First-principles data

the gas-phase dissociative ionization e⁻ + iPrCp → C8H10⁺ (SMILES CC(C)C1=CC=C[C]1) (rearranged) + H + 2 e⁻, parent molecule: isopropylcyclopentadienyl radical by CCSD(T)//ωB97X-D3(BJ) (remark: not checked against measurements) -> thermochemical threshold Eth(0 K) 12.11 eV
Ti [P63/mmc], randomly placed interstitial C atoms, 12.0 per 100 lattice sites by r2SCAN on PBEsol geometries -> density of states at the Fermi level 0.77 states/(eV atom)